Si: the Si(001) surface with 1 Cl, 1 P and 4 H added, structure 65623b by PBEsol → energy relative to the initial configuration -3.38 eV